formula & symmetry & case & theory & remark & computed band gap [eV] & measured \\
\hline
NdTaO$_{4}$ & Pbca, #61 & - & HSE06 hybrid DFT & 4f levels left out & 5.99 & - \\
Ti$_{2}$GeTe$_{2}$ & P$\bar{3}$c1, #165 & - & HSE06 hybrid DFT & - & 0.00 & - \\
Sm$_{2}$Te$_{3}$O$_{12}$ & P$\bar{3}$m1, #164 & - & r2SCAN meta-GGA & 4f levels left out & 3.08 & - \\
La$_{6}$GeTe$_{7}$ & P2$_{1}$, #4 & - & r²SCAN+rVV10 & - & 0.51 & - \\
kyanite (Al2SiO5) & P-1 & - & HSE06 hybrid DFT & - & 7.70 & band gap 9.4 eV (kyanite, 300 K, normal-incidence specular reflectance) \\
CsAg$_{7}$Bi$_{8}$F$_{32}$ & Cm, #8 & - & r²SCAN0 & - & 5.50 & - \\
Cu$_{2}$Si$_{7}$O$_{15}$ & P2$_{1}$, #4 & - & r2SCAN meta-GGA & - & 1.96 & - \\
La$_{5}$Al$_{3}$Ti$_{3}$O$_{18}$ & P$\bar{1}$, #2 & - & HSE06 hybrid DFT & - & 4.69 & - \\
TlGa26SbAs26 & F-43m & - & r²SCANh & - & 1.28 & - \\
CaAu$_{8}$Al$_{4}$ & I4/mmm, #139 & - & r2SCAN meta-GGA & - & 0.00 & - \\
Na$_{2}$Si$_{3}$O$_{7}$ & Cmc2$_{1}$, #36 & - & HSE06 hybrid DFT & - & 6.52 & - \\
Ti$_{9}$C$_{7}$Bi$_{2}$ & P$\bar{3}$m1, #164 & - & r2SCAN meta-GGA & - & 0.00 & - \\
LaAgOTe & P4/nmm & - & r2SCAN meta-GGA & - & 2.02 & - \\
In$_{8}$AlAs$_{9}$ & Cmc2$_{1}$, #36 & - & HSE06 hybrid DFT & - & 0.71 & - \\
KAc3GeTe3 & I4132 & - & DD-RSH-CAM with r²SCAN's spin-orbit coupling & - & 0.76 & - \\
Cs$_{2}$SiP$_{2}$ & Ibam, #72 & start: r²SCAN & GW (G0W0 from r²SCAN) & - & 2.58 & - \\
KBaNb4WO9 & P4mm & - & r2SCAN meta-GGA & - & 0.00 & - \\
Ca3Ta2O8 & I41/a & - & HSE06 hybrid DFT & - & 5.86 & - \\
α-quartz SiO2 & P3221 & - & r2SCAN meta-GGA & - & 6.59 & band gap 9.0 eV (quartz, approximate) \\
As4TeSe5 & Cm & - & G0W0 with spin-orbit coupling & - & 0.95 & As2Se2.5Te0.5 (alloy, amorphous): optical gap 1.13 eV (298 K, photon energy where absorption coefficient is about 8 cm-1, optical transmission) \\
Ba$_{2}$Si$_{3}$O$_{8}$ & P2$_{1}$/c, #14 & - & r2SCAN meta-GGA & - & 5.22 & - \\
TiAl$_{2}$ & Immm, #71 & - & r2SCAN meta-GGA & - & 0.00 & - \\
Ca$_{15}$MgBi$_{8}$I$_{8}$ & Pc, #7 & - & HSE06 hybrid DFT & - & 1.60 & - \\
Mg7V8O15 & Immm & - & HSE06 hybrid DFT & - & 2.87 & - \\
Ga2VO4(AsO4) & P3221 & - & HSE06 hybrid DFT & - & 5.30 & - \\
RbK2Li3Cu3(PO4)3 & P1 & - & HSE06 hybrid DFT & - & 4.44 & - \\
AgCdBeAlS$_{4}$ & I$\bar{4}$, #82 & - & HSE06 hybrid DFT & - & 3.21 & - \\
Li$_{2}$SnF$_{6}$ & P$\bar{3}$1m, #162 & - & HSE06 hybrid DFT & - & 7.72 & - \\
Mg2CdS3 & Cmc21 & - & HSE06 hybrid DFT & - & 3.70 & - \\
Li$_{2}$Ca$_{2}$MgSn$_{2}$Te$_{6}$ & R3m, #160 & - & G0W0 with spin-orbit coupling & - & 1.07 & - \\
ZrSn$_{2}$O$_{4}$ & P2$_{1}$/c, #14 & - & HSE06 hybrid DFT & - & 1.34 & - \\
SrBi$_{2}$O$_{2}$F$_{4}$ & I4/mmm, #139 & - & HSE06 hybrid DFT & - & 4.17 & - \\